1. K$_2$MgPd$_2$ (space group #129), wavelength: 633, thickness: 10: DFT (r2SCAN) average 400–700 nm optical absorption per particle volume for a small spherical nanoparticle in water 63.6 μm² per μm³, average 700–1350 nm optical absorption per particle volume for a small spherical nanoparticle in water 14.2 μm² per μm³, mean imaginary relative permittivity ε″ due to interband transitions in the 800–2500 nm range 10.5
2. LiCu2 (space group R-3m): optB86b-vdW formation enthalpy 0.00 eV atom⁻¹